compound & space group & case & method & remark & result \\
\hline
atomic O adsorbed on a-Al$_{2}$O$_{3}$ with 7.2 OH nm⁻² & - & adsorbate loading of 0.90 per nm² & RPA@PBEsol//r2SCAN+rVV10 & not checked against measurements; one small patch, and a learned potential made the glass; the surface is metastable, as it has a lower form; at best metastable, as a reacted form is lower in r2SCAN+rVV10; a bond of the surface opens & adsorption energy E$_{ads}$ (negative = exothermic) -1.49 eV \\
Ru(0001) surface covered by disordered RuO$_{2}$ with 3.8 OH/nm² (Ru native-oxide model) & - & reaction O-H* + Ru(tmm)(CO)3 → O-Ru(CO)3(tmm·H)* (Ru(tmm)(CO)3 = tricarbonyl(trimethylenemethane)ruthenium) at a full inhibitor layer of (dimethylamino)trimethylsilane (bound by SiMe3(NMe2) + H* → SiC3H9* + C2H7N; 2.5 per nm²), less one molecule per cell,, in-plane cell area 1.57 nm², pressure of the gas 10 Pa & transition-state theory on optB88-vdW//r2SCAN+rVV10 & not checked against measurements; its electronic state is in doubt; one patch of a glass that a learned potential made; other bonds change too; the product can fall back, so it assumes a further step that takes 1 s; with estimated vibrations & log10 of the site-normalised net rate (s⁻¹) at 150 °C, parallel reactions not considered -12.3; log10 of the site-normalised net rate (s⁻¹) at 250 °C, parallel reactions not considered -12.7; log10 of the site-normalised net rate (s⁻¹) at 350 °C, parallel reactions not considered -12.9 \\
ZrSiO$_{4}$ (zirconium silicate) & I4$_{1}$/amd, #141 & silicon vacancy (VSi), charge -1, spin 1/2, about C1 symmetry, nucleus: Zr with 8 O at 1.98 to 2.39 Å, 3.21 Å from the atom with the most spin & PBEsol on HSE06 geometries & the state is in doubt; the isotropic part is numerically unsure by about 3 MHz; the isotropic part lacks core polarization & ⁹¹Zr isotropic hyperfine coupling constant 3.41 MHz \\
isolated system of one neutral oxygen atom and one neutral manganese atom & - & ΔE = E$_{pair}$ − ΣE_atom, lowest electronic state identified & scalar-relativistic PBE0 & not checked against measurements & two-body interaction energy at 0.4 Å separation 831.7 eV; two-body interaction energy at 0.45 Å separation 596.8 eV; two-body interaction energy at 0.5 Å separation 423.3 eV; two-body interaction energy at 0.6 Å separation 214.9 eV; two-body interaction energy at 0.7 Å separation 113.7 eV; two-body interaction energy at 0.8 Å separation 62.66 eV \\